Simulation summary

Task: estimate the r²SCAN+rVV10 result for NiPdBaSi (space group R3m, rhombohedral).
Answer: formation enthalpy -0.55 eV/atom

Task: estimate the r²SCAN result for NaAlSnTe2Se2 (space group C2).
Answer: volume 33.4 A^3/atom

Experiment gives Ta2Si (I4/mcm) a band gap of 0 eV (metallic, no gap).
Q: What does r²SCAN+rVV10 give for ditantalum silicide (Ta2Si) (space group I4/mcm, tetragonal)?
A: The computed band gap E_g is 0.00 eV.

Q: What does rVV10 give for SnIn2Cu2Sb (space group P-4m2, tetragonal)?
A: The density of states N(E) averaged over approximately E_F ± 0.2 eV is 0.381 states/eV per atom.

Task: estimate the r²SCAN result for CuBC4N4 (space group P-43m) (remark: without LO-TO splitting).
Answer: highest Γ-point phonon frequency 2315 1/cm

Q: What does HSE06 give for Li4HF3 (space group Pm-3m, cubic)?
A: The computed min. direct gap is 8.623 eV.

Q: What does SevenNet-0 (machine-learned potential) give for Hg3Pb2Se5 (space group R3m)?
A: The C44 is 2.41 GPa, the Poisson's ratio from the Hill-averaged bulk and shear moduli is 0.432, the speed of sound (longitudinal, polycrystalline) is 2.348 km s⁻¹, the transverse acoustic velocity v_T in polycrystalline form is 0.814 km s⁻¹ and the elastic Debye temperature θ_D is 84.83 K.

Task: estimate the r²SCAN result for palmierite-type Nb2Ba3O8 (space group R-3m, rhombohedral) (-2% biaxial strain parallel to (10-10)).
Answer: strain energy E_s 6.641 meV per atom and avg. in-plane stress (+ = tension) -3.103 GPa

Q: What does PET-OMat-S (machine-learned potential) give for LuHf2Ir3Co3In3 (space group Imm2) (remark: not the ground state)?
A: The isotropic shear modulus μ (Hill approximation) is 58.21 GPa, the VRH-averaged elastic modulus E is 155.3 GPa, the maximum phonon frequency at Γ (simulation cell) is 196.5 1/cm, the mixing energy relative to LuIrCoIn and HfIrCoIn in the F-43m structure is -11.26 meV per atom, the Poisson's ratio from the Hill-averaged bulk and shear moduli is 0.334 and the speed of sound (longitudinal, polycrystalline) is 4.151 km s⁻¹.

Q: What does vdW-DF-cx give for SnIrSe4 (space group C2/m, monoclinic)?
A: The wavenumber of the lowest-lying optical phonon at the Brillouin zone centre (negative if imaginary) is 66.73 1/cm.

Task: estimate the r²SCAN result for Al8Si (space group I4/mmm, tetragonal).
Answer: formation enthalpy 0.06 eV/atom

Q: What does r²SCAN give for Al2CuPtIr2 (space group C2, monoclinic)?
A: The room-temperature resistivity is 11.7 μΩ cm.